densified amorphous SiO2, one N2 molecule, at one cell's lowest site, centred 2.97 Å from the nearest atom of the undisturbed glass, closest contact N to O 2.97 Å; r2SCAN+rVV10 (remark: not checked against measurements; the glass is a bond-switching model); solution energy E$_{sol}$ (gas-phase reference, negative = bound): -0.30 eV; zero-point energy (ZPE) contribution to the energy of solution: 0.04 eV
the aqueous cleavage of the Si-O bond of Si(OSiH3)2(CH3)-OSiH3 (a cluster model of a low-k organosilicate) by H2F3⁻, 3 further explicit waters, etchant at 1 mol/L, associative path; PBE0-D3(BJ)/SMD//B3LYP-D4 (remark: this method missed its lab check; in ωB97M-V/SMD it lies below a neighboring minimum, so is no barrier from that side); ΔG‡ of TS2 (Si–O scission with 2 H transfers, 25 °C) measured from the separated reactants: 65.1 kJ mol⁻¹